Computed values

When Ta3AlC2 MAX phase (-2.25% [0001] uniaxial strain) is calculated with SCAN, the density of states within about 0.4 eV of the Fermi level is 0.202 states/eV per atom.
When PtPd5Si3 [Amm2, #38] (ε = +2.25% along [001], all other strain components zero) is calculated with GGA-PBE, the density of states within about 0.2 eV of the Fermi level is 0.210 states/eV per atom, the energy relative to the unstrained cell is 4.827 meV/atom and the uniaxial stress, positive in tension is 4.574 GPa.
When Sr2HfPbO6 [Fm-3m, #225] is calculated with MACE-MPA-0 (machine-learned potential), the lowest optical phonon at the zone centre (negative if imaginary) is -185.6 cm⁻¹.
We ran GGA-PBE on orthorhombic ZnGeN2 (-1.5% biaxial strain parallel to (100), zero out-of-plane strain) and found that its mean distance to the nearest neighbour is 1.908 Å, its shortest distance from N to its first shell of neighbours is 1.867 Å and its longest distance from N to its first shell of neighbours is 2.041 Å.
We ran GGA-PBEsol on GeSb2Te4 [R-3m, #166] (+2% [1-100] uniaxial strain) and found that its mean transverse strain is -0.791 %.
When VHfTaC3 [P-3m1, #164] is calculated with PET-OMat-S (machine-learned potential), the bulk modulus is 269 GPa.
When RuCuAl2 [P4mm, #99] is calculated with GGA-PBEsol, the formation energy is -0.49 eV/atom.
When β-ZrNI ((0001)-plane biaxial strain: -0.5%) is calculated with r2SCAN+rVV10, the mean electron effective mass is 0.84 m_e.